Calculated properties

As measured, PbTe (Fm-3m) has a refractive index of 5.5 (at 10600 nm, 298 K). At the HSE06 level, PbTe (space group P63/mmc) shows a photon energy at which the absorption coefficient reaches 10 μm⁻¹ of 1.932 eV, a R at 589 nm of 52.30 %, a n(589 nm) of 6.013, an extinction coefficient k at 589 nm of 1.115, a n(193 nm) of 0.820 and an extinction coefficient k at 193 nm of 2.193.
At the mBJ level, InS (space group Pnnm) (+3.38% shear strain between [010] and [100]) shows a photon energy at which the absorption coefficient reaches 10 μm⁻¹ of 2.630 eV, a R at 589 nm of 24.67 %, a n(589 nm) of 2.974, an extinction coefficient k at 589 nm of 0.000, a n(193 nm) of 1.830 and an extinction coefficient k at 193 nm of 1.785.
As measured, unstrained ZnSiP2 (I-42d) has a refractive index of 3.31 (at 600 nm, in the basal plane, 300 K). According to GGA-PBEsol, ZnSiP2 (space group Pna21) (-1.5% uniaxial strain along [100]) has a photon energy at which the absorption coefficient reaches 10 μm⁻¹ of 2.590 eV, a R at 589 nm of 36.12 %, a n(589 nm) of 4.012, an extinction coefficient k at 589 nm of 0.040, a n(193 nm) of 1.433 and an extinction coefficient k at 193 nm of 2.788.
According to HSE06, Ba2CdSe2F2 (space group P-4m2) has a photon energy at which the absorption coefficient reaches 10 μm⁻¹ of 3.888 eV, a R at 589 nm of 13.89 %, a n(589 nm) of 2.188, an extinction coefficient k at 589 nm of 0.000, a n(193 nm) of 2.210 and an extinction coefficient k at 193 nm of 1.539.
At the HSE06 level, trilithium tantalate (Li3TaO4) (space group I-43m) shows a photon energy at which the absorption coefficient reaches 10 μm⁻¹ of 6.823 eV, a R at 589 nm of 9.455 %, a n(589 nm) of 1.888, an extinction coefficient k at 589 nm of 0.000, a n(193 nm) of 2.451 and an extinction coefficient k at 193 nm of 0.055.
According to HSE06, Li8TeSe3O16 (space group P2) has a photon energy at which the absorption coefficient reaches 10 μm⁻¹ of 5.050 eV, a R at 589 nm of 8.027 %, a n(589 nm) of 1.791, an extinction coefficient k at 589 nm of 0.000, a n(193 nm) of 1.863 and an extinction coefficient k at 193 nm of 0.362.
At the GGA-PBEsol level, the magnesium molybdenum oxide Mg2MoO5 (space group Cmcm) shows a photon energy at which the absorption coefficient reaches 10 μm⁻¹ of 2.818 eV, a R at 589 nm of 19.07 %, a n(589 nm) of 2.550, an extinction coefficient k at 589 nm of 0.004, a n(193 nm) of 1.601 and an extinction coefficient k at 193 nm of 0.429.
At the HSE06 level, BaAg2TiSSe3 (space group Cm) shows a photon energy at which the absorption coefficient reaches 10 μm⁻¹ of 2.066 eV, a R at 589 nm of 27.77 %, a n(589 nm) of 3.132, an extinction coefficient k at 589 nm of 0.520, a n(193 nm) of 1.987 and an extinction coefficient k at 193 nm of 1.312.
Experimentally, Cu2ZnGeS4 (phase not stated) has a refractive index of 2.65 (at 886 nm, at photon energy 1.4 eV). According to BLYP, stannite-type CZGS has a photon energy at which the absorption coefficient reaches 10 μm⁻¹ of 1.688 eV, a R at 589 nm of 26.44 %, a n(589 nm) of 2.934, an extinction coefficient k at 589 nm of 0.692, a n(193 nm) of 2.534 and an extinction coefficient k at 193 nm of 1.710.
According to GGA-PBEsol, palmierite-type barium orthovanadate (+1% uniaxial strain along [1-100]) has a photon energy at which the absorption coefficient reaches 10 μm⁻¹ of 3.945 eV, a R at 589 nm of 15.04 %, a n(589 nm) of 2.267, an extinction coefficient k at 589 nm of 0.000, a n(193 nm) of 2.497 and an extinction coefficient k at 193 nm of 1.090.
Experimentally, unstrained ZnS (zincblende, F-43m) has a refractive index of 2.25 (at 10600 nm). At the evGW@r²SCAN level, 4H-zinc(II) sulfide (-0.5% biaxial strain in the (11-20) plane) shows a photon energy at which the absorption coefficient reaches 10 μm⁻¹ of 5.213 eV, a R at 589 nm of 15.13 %, a n(589 nm) of 2.273, an extinction coefficient k at 589 nm of 0.000, a n(193 nm) of 3.154 and an extinction coefficient k at 193 nm of 0.871.
At the r²SCAN level, BZO (BaZrO3) (space group I4/mcm) (+2.25% shear strain between [100] and [001]) shows a photon energy at which the absorption coefficient reaches 10 μm⁻¹ of 4.584 eV, a R at 589 nm of 13.64 %, a n(589 nm) of 2.171, an extinction coefficient k at 589 nm of 0.000, a n(193 nm) of 2.638 and an extinction coefficient k at 193 nm of 0.989.
According to HSE06+D3, octahydridosilsesquioxane (Si2O3H2) (space group R-3) has a photon energy at which the absorption coefficient reaches 10 μm⁻¹ of 9.013 eV, a R at 589 nm of 3.903 %, a n(589 nm) of 1.492, an extinction coefficient k at 589 nm of 0.000, a n(193 nm) of 1.618 and an extinction coefficient k at 193 nm of 0.000.
Experimentally, CuGaTe2 (chalcopyrite, I-42d) has a refractive index of 3.3. According to B1WC, CuAu-type copper gallium ditelluride has a photon energy at which the absorption coefficient reaches 10 μm⁻¹ of 1.706 eV, a R at 589 nm of 34.21 %, a n(589 nm) of 3.495, an extinction coefficient k at 589 nm of 1.021, a n(193 nm) of 1.681 and an extinction coefficient k at 193 nm of 1.943.
According to HSE06+D3(BJ), RuO4 (space group C2/c) (+1.5% uniaxial strain along [100]) has a photon energy at which the absorption coefficient reaches 10 μm⁻¹ of 3.685 eV, a R at 589 nm of 18.04 %, a n(589 nm) of 2.477, an extinction coefficient k at 589 nm of 0.000, a n(193 nm) of 2.824 and an extinction coefficient k at 193 nm of 1.340.
At the r²SCAN+D3(BJ) level, SbAs3Se2Te4 (space group Pm) shows a photon energy at which the absorption coefficient reaches 10 μm⁻¹ of 0.922 eV, a R at 589 nm of 67.97 %, a n(589 nm) of 5.842, a n(193 nm) of 0.897 and an extinction coefficient k at 193 nm of 1.317.
According to GGA-PBEsol, Th4N2As2SO (space group C222) has a photon energy at which the absorption coefficient reaches 10 μm⁻¹ of 1.143 eV, a R at 589 nm of 40.01 %, a n(589 nm) of 4.215, an extinction coefficient k at 589 nm of 0.953, a n(193 nm) of 1.498 and an extinction coefficient k at 193 nm of 1.781.
According to TASK, In4Al2Sb3As3 (space group P-4m2) has a photon energy at which the absorption coefficient reaches 10 μm⁻¹ of 2.215 eV, a R at 589 nm of 30.82 %, a n(589 nm) of 3.450, a n(193 nm) of 1.398 and an extinction coefficient k at 193 nm of 2.498.
At the r²SCAN+D3(BJ) level, the lanthanum lead iodide La2PbI2 (space group R-3m) shows a photon energy at which the absorption coefficient reaches 10 μm⁻¹ of 0.767 eV, a R at 589 nm of 24.61 %, a n(589 nm) of 2.597, an extinction coefficient k at 589 nm of 0.917, a n(193 nm) of 1.565 and an extinction coefficient k at 193 nm of 1.772.
According to GGA-PBEsol, ScGaN2 (space group P-3m1) (on the lattice of InGaN2) has a photon energy at which the absorption coefficient reaches 10 μm⁻¹ of 1.925 eV, a R at 589 nm of 34.37 %, a n(589 nm) of 3.711, an extinction coefficient k at 589 nm of 0.650, a n(193 nm) of 2.290 and an extinction coefficient k at 193 nm of 2.319.
At the GGA-PBEsol level, magnesium boronitride (Mg3BN3) (space group P4/mmm) (-1% biaxial strain in the (001) plane) shows a photon energy at which the absorption coefficient reaches 10 μm⁻¹ of 3.301 eV, a R at 589 nm of 15.95 %, a n(589 nm) of 2.324, an extinction coefficient k at 589 nm of 0.110, a n(193 nm) of 2.509 and an extinction coefficient k at 193 nm of 0.995.
In the lab, Y2O3 (C2/m) shows a refractive index of 1.97 (B-type, at 589 nm, only one index listed). At the DD-RSH-CAM level, monoclinic yttrium(III) oxide (space group C2/m) shows a photon energy at which the absorption coefficient reaches 10 μm⁻¹ of 7.714 eV, a R at 589 nm of 9.295 %, a n(589 nm) of 1.877, an extinction coefficient k at 589 nm of 0.000, a n(193 nm) of 2.153 and an extinction coefficient k at 193 nm of 0.000.
At the GGA-PBEsol level, CuPN2 (space group I-42d) (-2.4% uniaxial strain along [001], other dimensions held) shows a photon energy at which the absorption coefficient reaches 10 μm⁻¹ of 3.124 eV, a R at 589 nm of 22.92 %, a n(589 nm) of 2.837, an extinction coefficient k at 589 nm of 0.022, a n(193 nm) of 2.207 and an extinction coefficient k at 193 nm of 0.978.
At the GGA-PBEsol level, Ba2SnO2Se2 (space group P2_1/m) shows a photon energy at which the absorption coefficient reaches 10 μm⁻¹ of 2.360 eV, a R at 589 nm of 25.62 %, a n(589 nm) of 3.039, an extinction coefficient k at 589 nm of 0.176, a n(193 nm) of 1.905 and an extinction coefficient k at 193 nm of 1.536.